First-principles data

Within HSE06-D3(BJ)//r2SCAN+rVV10 with a ωB97M-V cluster correction, the etch step (*N)2(*NH)SiH + HF(g) + HF(g) → (*N)(*NH)SiHF + *NH + HF(g) (HF breaking the Si-N back bond (to *N), with a second HF as the proton's relay) on Si-H/NH-terminated β-Si3N4(0001) at 6.0 and 6.0 nm⁻² respectively (1.50 nm² supercell) (remark: not checked against measurements; a better way to the gas may need less) is found to have a desorption energy of the gas-phase product of 0.35 eV.

Within DFT-r2SCAN, an In atom (bonded to 6 O at 2.16 to 2.32 Å) in amorphous In-Zn oxide (In:Zn = 5:1) (defect-free, quenched sample 7) (remark: such values missed their lab check, which had only other elements; a learned potential made the glass) is found to have a ¹¹⁵In quadrupolar coupling constant C_Q of -134 MHz and an electric field gradient asymmetry parameter of 0.34.

An O atom (bonded to 3 Ga and 1 Zn at 1.88 to 2.12 Å) in amorphous Ga-Zn-O with Ga:Zn = 1:2 (defect-free quenched configuration #4) was studied in HSE06 on r2SCAN geometries (remark: such values missed their lab check; a learned potential made the glass), where its NQCC C_Q for ¹⁷O equals 2.98 MHz.

Within B2GP-PLYP-D3(BJ)//ωB97X-D3(BJ), the gas-phase dissociative ionization e⁻ + Pt(vtms)(CO)2 → Pt(CO)2 + SiMe3(vinyl)⁺ + 2 e⁻ (vtms: vinyltrimethylsilane) (remark: not checked against measurements) is found to have a thermochemical threshold at 0 K of 10.55 eV.

The reaction Zn* + SMe2(g) → Zn(SMe2)* at a top Zn atom (originally bonded to 4 Cl) on δ-ZnCl2(100) surface (surface unit cell of 1.82 nm²) was studied in RPBE//r2SCAN+rVV10 (remark: not checked against measurements), where its ligand uptake energy (negative = exothermic) equals 0.04 eV.

A complex of substitutional carbon on the silicon site and hydrogen at an interstitial site (C_Si–H_i) in zinc-blende SiGe (an ordered alloy, charge 0, C3v symmetry, atom: the defect's H, with 1 C as neighbours) was studied in DFT-r2SCAN, where its maximum eigenvalue of the atom's 3×3 on-site Hessian block (all other atoms frozen) equals 25.3 eV/Å², its on-site IFC (intermediate axis, other atoms fixed) equals 3.10 eV/Å², its on-site IFC (softest axis, other atoms fixed) equals 3.10 eV/Å² and its decrease in harmonic zero-point energy on replacing hydrogen with deuterium equals 78 meV.

the reaction Cu(CF3C(O)CC(CF3)O)(cod)* → Cu(cod)* + CF3C(O)CC(CF3)O* on Cu(111) (cod: 1,5-cyclooctadiene) was studied in harmonic transition-state theory on rev-vdW-DF2 (remark: this method missed its lab check on barriers; no saddle, as the path falls straight to the products), where its log10 of the rate constant of the forward reaction in s⁻¹ at 200 °C equals 12.4, its log10 of the rate constant of the forward reaction in s⁻¹ at 300 °C equals 12.3 and its log10 of the rate constant of the forward reaction in s⁻¹ at 400 °C equals 12.2.

Within r2SCAN+rVV10, anatase TiO2 with 4 V for Ti and 1 Ti vacancy in 12 formula units (lowest arrangement found, stress-free) (remark: this method missed its lab check; another form of the cell is lower in this method; these methods wrongly put other TiO2 phases below rutile) is found to have a total-energy difference (this phase minus rutile) of -4.8 meV per formula unit.

Within PBEsol on HSE06 geometries, Sc on Al's site in α-Al2O3 [R-3c] (charge -1, spin 1/2, about C1 symmetry, nucleus: O with 3 Al at 1.81 to 1.95 Å and 1 Sc at 2.19 Å, 2.19 Å from the atom with the most spin, the 3rd highest in isotropic coupling's size of 3 such) is found to have an a_iso(¹⁷O) of -20.0 MHz, an axial component of the ¹⁷O hyperfine tensor, (A∥ − A_iso)/2 of -0.91 MHz, an oxygen-17 quadrupole coupling constant (QCC) of 2.61 MHz and a Voronoi atomic spin population ρ of 0.014 electrons.

Within rev-vdW-DF2, CH3 adsorbed on Al/Ir-terminated IrAl(110) precovered with 7.8 Cl per nm² (1.02 nm² cell) (remark: this method missed its lab check on clean surfaces; the layer rearranges into a higher form than its reference, and a lower one may exist) is found to have an adsorption energy ΔE_ads (exothermic negative) of -1.18 eV and a coverage-induced change in adsorption energy from the clean surface (positive if weaker) of 0.86 eV.

Within DD-r2SCAN, a complex of substitutional phosphorus on the silicon site and a vacant silicon site (P_Si–Va_Si) in quartz (SiO2) [No. 154] (lowest-energy configuration for each charge state) (remark: depends on the cell's size; not checked against measurements) is found to have a (+/0) defect level above the top of the valence band of 4.33 eV, a d(E_T − E_V)/dp, +1/0 level of 34 meV/GPa and a pressure dependence of the (+1/0) level depth below E_C, d(E_C − E_T)/dP of 95 meV/GPa.

Within HSE06 on r2SCAN geometries, an O atom (neighbours Zn at 2.01 Å (which has 4 O), In at 2.11 Å (5 O), In at 2.11 Å (6 O); 2.48 Å from the defect) at an O vacancy with one H 3.8 Å away (charge -1; as H on metal; the missing O was bonded to 3 In and 1 Zn; the metals nearest to the vacant site are Zn at 1.8 Å, In at 1.8 Å, In at 2.2 Å, Zn at 2.9 Å and In at 3.2 Å) in amorphous In-Zn oxide (In:Zn = 2:1) (remark: such values missed their lab check; a learned potential made the glass; it may ionize in a larger cell; metals trap two of the electrons, and in HSE06 such forms are almost never as stable as charge +1; the sign means little, as η is near 1) is found to have a NQCC C_Q for ¹⁷O of -4.07 MHz and an electric field gradient asymmetry parameter of 0.97.

A complex of substitutional magnesium on the aluminum site and substitutional oxygen on the nitrogen site (Mg_Al–O_N) in AlN (charge +1, spin 1/2, about Cs symmetry, nucleus: Al with 4 N at 1.89 Å, 2.89 Å from the atom with the most spin) was studied in r2SCAN on HSE06 geometries, where its ²⁷Al quadrupolar coupling constant equals 1.15 MHz and its Voronoi atomic spin population ρ equals -0.004 electrons.

A complex of a vacant oxygen site and hydrogen at an interstitial site (Va_O–H_i) in HfZrO4 [No. 7] (at an O site coordinated by 2 Hf and 2 Zr (mean distance 2.19 Å), magnetic moment 0 μB in charge state -1 and 1 μB in charge state -2, metastable configuration in charge state -2) was studied in DFT-HSE06 (remark: such barriers missed their lab check, and real ones can be far lower), where its classical thermal barrier for electron capture from the 1D configuration-coordinate model, starting charge state -1 equals 0.07 eV.

The reaction AlCH3(g) + H* → AlH(CH3)* (insertion in a surface bond) at a surface Si atom on SiC (4H polytype, (11-20) face, H-covered) (1.07 nm² surface cell) was studied in HSE06-D3(BJ)//r2SCAN+rVV10 with a ωB97M-V cluster correction (remark: not checked against measurements), where its reactant adsorption energy (negative if bound) equals -0.55 eV and its reaction energy ΔE (separated reactants → product) equals -1.09 eV.

Nb in place of one Si atom in the top plane of the Mo/Si-terminated tetragonal MoSi2(110) surface was studied in BEEF-vdW on rescaled rev-vdW-DF2 geometries (remark: the same calculation in rev-vdW-DF2 missed its lab check on pure metals), where its formation energy of substitutional Nb on the Si site (referenced to the elemental solids) equals 0.30 eV and its energy of the impurity at this site relative to the same kind of site 4.5 Å deep (negative means more stable here) equals -2.01 eV.

Within TASK, N on Si's site near the interface of SiO2 on Si0.75Ge0.25(001) strained to Si (8.1 Å from interface 1 on the Si0.75Ge0.25 side) (remark: one site in one model; shallow levels aren't counted) is found to have a charge state with minimum formation energy at the Si0.75Ge0.25 VBM of 0.00 e and a favored charge state under n-type-limit conditions, E_F = E_C of Si0.75Ge0.25 of -1 e.

Silicon interstitial migration in rhombohedral perovskite LaAlO3 (path: the lowest for long-range travel, charge 0) was studied in DFT-r2SCAN (remark: rough, as the host's stress is far from linear; depends on the cell's size; a rival form or path lies close; not checked against measurements), where its activation energy for migration under hydrostatic strain, volume change -1.5% equals 1.818 eV and its activation energy for migration under hydrostatic strain, volume change +1.5% equals 1.291 eV.

RhCp(CO)2 adsorbed on Rh(111) precovered with 7.6 CO per nm² (1.57 nm² surface supercell) was studied in optB88-vdW//rev-vdW-DF2 (remark: the same calculation in rev-vdW-DF2 missed its lab check on clean surfaces; it may split as it lands), where its coverage-induced change in adsorption energy from the clean surface (positive if weaker) equals 0.27 eV.

one H atom captured in an O vacancy in a-InSiZnO_x (In:Si:Zn = 3:1:2) (Fermi energy set to the CBM, with respect to ½O2 and ½H2) was studied in HSE06 (relaxed in HSE06) (remark: a learned potential made the glass; not checked against measurements), where its site-to-site standard deviation of the formation energy in charge state +1 equals 0.33 eV.

NH3-facilitated water attack on cluster-modeled SiGe (GeH(OH)2-SiH3) with Ge-Si bond rupture in an aqueous medium (3 additional explicit water molecules, 1 M etchant, associative mechanism) was studied in ωB97M-V/SMD//B3LYP-D4 (remark: this method missed its lab check), where its Gibbs free energy of association of the separated reactants into the reactant complex at 25 °C equals 15.8 kJ/mol, its relative free energy ΔG of the adduct IM1 at 25 °C (separated reactants taken as zero) equals 52.6 kJ/mol, its ΔG(isolated reactants → transition state 2) for cleavage of the Ge–Si bond at 25 °C equals 119.6 kJ/mol, its second-intermediate free energy referenced to the free reactants (bond broken, entering group bonded to the centre, 25 °C) equals 106.7 kJ/mol, its TS3 free energy referenced to the free reactants (H transfer, 25 °C) equals 117.8 kJ/mol and its ΔG(separated reactants → product complex) at 25 °C equals -7.4 kJ/mol.

A boron-on-nitrogen antisite (B_N) in h-BN (at the measured lattice, charge +1, spin 1/2, about C1 symmetry, nucleus: B with 3 N at 1.44 to 1.47 Å, 4.14 Å from the atom with the most spin) was studied in DFT-HSE06 (remark: the state is in doubt; in a test radical the isotropic part was over 25% off the all-electron value), where its principal ¹¹B hyperfine coupling constant of smallest magnitude equals 6.41 MHz, its boron-11 HFC principal value (second largest in magnitude) equals 6.86 MHz, its principal ¹¹B hyperfine coupling constant with the largest absolute value equals 11.1 MHz and its core contribution to A_iso(¹¹B) equals -0.97 MHz.

Within RPBE on rescaled r2SCAN geometries, a freestanding 0.61 nm (11-20) film of Cu2Al3 [No. 164] (conduction along [1-100] at 300 K, 3 atomic planes thick) (remark: not checked against measurements) is found to have a ballistic conductance normalised to width of 5.74 G₀/nm, a ballistic electrical conductance divided by cross-section area of 0.710 ×10¹⁵ S/m², a ballistic conductance per unit area relative to bulk of 1.15 and a relative conductivity σ/σ_bulk (constant-τ approximation, same τ for both) of 1.03.

an added Co atom in a-MgSiO3 (charge state q = -1, electron chemical potential at midgap, average over the cells' most stable sites) was studied in HSE06 on r2SCAN geometries (remark: not checked against measurements; a learned potential made the glass; the glass settled further in some cells), where its solution energy referenced to the isolated Co atom equals 0.47 eV.